MACE-MPA-0 (machine-learned potential) run on Al3N2P (P3m1) finished: C44 = 62.38 GPa, Poisson's ratio (Voigt–Reuss–Hill average) = 0.299, empirically predicted hardness H_V = 9.877 GPa, polycrystalline longitudinal elastic wave velocity v_l = 8.928 km/s, transverse wave speed c_T in a polycrystalline solid = 4.783 km/s, Θ_D (elastic) = 667.2 K